First-principles data

formula  space group  case  theory  remark  result
Co adatom on Si-terminated fluorite CoSi2(111)  -  bulk-truncated surface, most stable termination  PBEsol  the same calculation in r2SCAN missed its lab check on pure metals' adatoms; a lower form of the defect may exist; this ideal face wouldn't be stable in equilibrium  migration barrier 1.67 eV; E_f + Em, stoichiometric, 300 °C 2.70 eV
c-boron nitride  -  interstitial carbon (Cᵢ) diffusion, path: the lowest for long-range travel, charge 0  PBEsol  not checked against measurements  migration barrier 1.63 eV
Mo3Al  Pm-3n  Al on Mo's site paired with one Mo vacancy  RPBE  the same calculation in r2SCAN missed its lab check on diffusion in compounds  migration barrier 3.09 eV; sum of defect formation energy and migration barrier, stoichiometric crystal at 300 °C 6.64 eV; migration energy referenced to the lowest-energy metastable state on the migration path 2.66 eV
diffusion of the Al vacancy along the Σ3 (111)[1-10] symmetric tilt grain boundary in CsCl-type IrAl  -  -  RPBE  not checked against measurements  diffusion barrier along [11̄0] 0.82 eV; diffusion barrier along [112̄] 0.82 eV; lowest activation energy for migration along the boundary minus that in the bulk -1.40 eV; migration barrier in the easiest direction minus the bulk's, plus the segregation energy 0.21 eV
MoSi2  I4/mmm  Mo migration by the vacancy mechanism, self-diffusion  optB86b-vdW on r²SCAN geometries  not checked against measurements; a structure wasn't relaxed in its final electronic state; activation energies built on it missed their lab check  in-plane migration barrier, (001) plane 6.03 eV; upper bound on the 3D migration barrier 8.66 eV
zirconium  P6₃/mmc  interstitial cobalt (Coᵢ) diffusion  RPBE on r²SCAN geometries  not checked against measurements; a lower path may be missing; activation energies built on it missed their lab check  diffusion barrier along [001] 0.35 eV; migration barrier in all three dimensions 0.36 eV
diffusion of the pair of substitutional Ge and a vacancy on Si sites along the Σ5 (210)[001] symmetric tilt grain boundary in diamond-cubic Si  -  charge 0  PBEsol  not checked against measurements  diffusion barrier along [001] 1.79 eV; diffusion barrier along [12̄0] 1.83 eV; lowest activation energy for migration along the boundary minus that in the bulk 1.45 eV; migration barrier in the easiest direction minus the bulk's, plus the segregation energy -0.11 eV
nickel monosilicide  Pnma  palladium diffusing by the vacancy mechanism, substitutional on the Si site, paired with a Si vacancy, b < a < c setting  PBEsol on r²SCAN geometries  not checked against measurements; an upper bound; activation energies built on it missed their lab check  diffusion barrier along [010] 1.37 eV; upper bound on the 3D migration barrier 1.60 eV; E_saddle,max (solute hops) − E_min (solute–vacancy pair) 0.61 eV
WC  P-6m2  Si migration by the interstitial mechanism  optB86b-vdW on r²SCAN geometries  not checked against measurements  in-plane migration barrier, (001) plane 2.55 eV; upper bound on the 3D migration barrier 5.67 eV; dissolution energy of Si at the rate-limiting saddle point (reference: bulk silicon) 8.22 eV
Zr2Si  I4/mcm  Si on Zr's site paired with one Zr vacancy  RPBE  the same calculation in r2SCAN missed its lab check on diffusion in compounds; its lowest form is Si vacancy plus 2 × Si on Zr's site; a lower path may exist  migration barrier perpendicular to the c axis 1.92 eV; sum of defect formation energy and basal-plane migration barrier, stoichiometric crystal at 300 °C 7.21 eV; migration energy in the basal plane, referenced to the lowest-energy metastable state on the migration path 1.86 eV; migration energy along the c axis 1.40 eV; activation energy for diffusion along c (formation + migration), stoichiometric crystal at 300 °C 6.69 eV; activation energy for c-axis migration, measured from the lowest-lying metastable configuration on the path 1.34 eV
titanium trialuminide  I4/mmm  indium diffusing by the vacancy mechanism, replacing aluminum, with an aluminum-site vacancy as its partner  optB86b-vdW on r²SCAN geometries  not checked against measurements; an upper bound; activation energies built on it missed their lab check  in-plane migration barrier, (001) plane 0.74 eV; upper bound on the 3D migration barrier 1.27 eV; E_saddle,max (solute hops) − E_min (solute–vacancy pair) 0.57 eV
copper  -  diffusion of the Mo(Cu)-V(Cu) complex, path: the lowest for long-range travel  RPBE  -  migration barrier 0.89 eV
alpha-quartz silica  -  interstitial calcium (Caᵢ) diffusion, path: the lowest for long-range travel along one line, charge +2  HSE06  not checked against measurements  migration barrier 0.16 eV; migration volume ΔVm = ∂Em/∂P 0.0 Å^3; strain derivative of the migration barrier for biaxial strain in the (001) plane (tensile positive) -12 meV/%; smallest signed change in migration barrier per unit tensile strain over all orientations, uniaxial stress along [100] -38 meV/%; max. dE_m/dε over orientations (uniaxial stress ∥ [100], tensile ε > 0) 11 meV/%
NbSi2  P6222  interstitial Si  r²SCAN  this method missed its lab check on diffusion in compounds  migration barrier perpendicular to the c axis 0.58 eV; sum of defect formation energy and basal-plane migration barrier, stoichiometric crystal at 300 °C 3.74 eV; migration energy along the c axis 0.58 eV; activation energy for diffusion along c (formation + migration), stoichiometric crystal at 300 °C 3.74 eV
HfO2  Pca21  K migration by the interstitial mechanism, path: the lowest for long-range travel along one line, charge +1  PBEsol  not checked against measurements  migration barrier 1.52 eV
tantalum carbide  Fm3̄m  molybdenum diffusing by the vacancy mechanism, replacing tantalum, with a tantalum-site vacancy as its partner  r²SCAN  not checked against measurements; a lower path may be missing; activation energies built on it missed their lab check  migration barrier in all three dimensions 4.98 eV; E_saddle,max (solute hops) − E_min (solute–vacancy pair) 4.64 eV